Simulation summary

r²SCAN molecular dynamics run on initially bare Al(100), then modified (added F: 12.6 per nm²), recoil ejection of F from the surface, kick along the outward normal to the F atom, which has 2 F-Al bonds to the surface and is outermost, 1.27 nm² cell at 0 K (remark: not checked against measurements; the fragment may still share charge with the slab where its flight was stopped) finished: residual outward E_k of escaped F (est., E_recoil = 9.717 eV) = 0.29 eV
r²SCAN molecular dynamics run on initially bare monoclinic ZrO2(-111), then modified (O replaced by 2 F: 0.8 per nm²), recoil ejection of F from the surface, kick along the outward normal to the F atom, which has 2 F-Zr bonds to the surface and lies 0.18 Å below the highest atom, 1.33 nm² cell at 0 K (remark: not checked against measurements; the fragment may still share charge with the slab where its flight was stopped) finished: residual outward E_k of escaped F (est., E_recoil = 8.194 eV) = 0.04 eV